Simulation summary

HISS predicts that the (11-20) surface of KCrSeTe (R3m) (3.9 Å film) has a maximum local spin moment of 3.409 μB.

PBEsol gives cubic Fe1 Mg1 Pt1 Rh1 (F-43m) a maximum local spin moment of 3.259 μB.